Computed values

tantalum-doped Ga₂O₃ in the α (R-3c) phase (Ta on 6.25% of Ga sites, 2.6×10²¹ Ta atoms per cm³), periodically repeated neutral dopants, lattice constants fixed at the undoped r2SCAN values, no SOC
functional: TASK on r2SCAN geometries
remark: the same calculation in HSE06 missed its lab check; the band is ill-defined, so it's taken as rigid; dopant states pin the Fermi level, so the carrier count is an estimate
Fermi level relative to the valence band maximum: 5.304 eV

wz-CdSe (P6_3mc) with I substituting on 6.25% of the Se sites, 1.1×10²¹ cm⁻³, periodic impurity array (q = 0), undoped r2SCAN+rVV10 latt. params., w/o SOC
functional: DFT-r2SCAN
remark: the same calculation in HSE06 missed its lab check
Fermi level relative to the valence band maximum: 2.581 eV
blue shift of the absorption edge: 1.519 eV
optical effective mass of the conduction electrons: 0.475 m₀
unscreened plasma energy ħω_p: 1.79 eV

AlAs (space group F-43m) doped with 3.4×10²⁰ cm⁻³ Si occupying 1.56% of the Al sublattice, periodically repeated neutral dopants, lattice constants fixed at the undoped r2SCAN values, no SOC
functional: TASK on r2SCAN geometries
remark: the same calculation in HSE06 missed its lab check
Fermi level relative to the valence band maximum: 2.610 eV
optical effective mass of the conduction electrons: 0.387 m₀
unscreened plasma energy ħω_p: 1.10 eV

Sb-substituted anatase TiO₂ (I41/amd) ([Sb] = 1.8×10²¹ cm⁻³, 6.25% of Ti sites), periodically repeated neutral dopants, lattice constants fixed at the undoped r2SCAN values, no SOC
functional: LAK on r2SCAN geometries
remark: the same calculation in HSE06 missed its lab check; the Fermi level is uncertain
Fermi level relative to the valence band maximum: 3.391 eV

wz-CdS (P6_3mc) with Cl substituting on 6.25% of the S sites, 1.2×10²¹ cm⁻³, periodic impurity array (q = 0), undoped r2SCAN+rVV10 latt. params., w/o SOC
functional: HSE06 on r2SCAN geometries
remark: this method missed its lab check
Fermi level relative to the valence band maximum: 3.379 eV
blue shift of the absorption edge: 1.422 eV
optical effective mass of the conduction electrons: 0.476 m₀
unscreened plasma energy ħω_p: 1.90 eV

MgZnO2 (Pmc21) with In on 12.5% of the Mg sites (2.6×10²¹ cm⁻³), ordered alloy, periodic array of neutral dopants, at the undoped r2SCAN lattice, no spin-orbit coupling
functional: TASK on r2SCAN geometries
remark: the same calculation in HSE06 missed its lab check; the Fermi level is uncertain
Fermi level relative to the valence band maximum: 4.344 eV
blue shift of the absorption edge: 0.592 eV

InGaZnO4 (R3m) with Ta on 11.1% of the Zn sites (1.4×10²¹ cm⁻³), crystal with Ga and Zn in separate layers, periodic array of neutral dopants, at the undoped r2SCAN lattice, site symmetry m, no spin-orbit coupling
functional: HSE06 on r2SCAN geometries
remark: this method missed its lab check; another form is close in energy, and other methods may prefer it
Fermi level relative to the valence band maximum: 4.806 eV
blue shift of the absorption edge: 1.817 eV
optical effective mass of the conduction electrons: 0.594 m₀
unscreened plasma energy ħω_p: 2.51 eV

AlP (F-43m) with Se on 1.56% of the P sites (3.8×10²⁰ cm⁻³), periodic array of neutral dopants, at the undoped r2SCAN lattice, no spin-orbit coupling
functional: TASK on r2SCAN geometries
remark: the same calculation in HSE06 missed its lab check
Fermi level relative to the valence band maximum: 2.702 eV
optical effective mass of the conduction electrons: 0.369 m₀
unscreened plasma energy ħω_p: 1.19 eV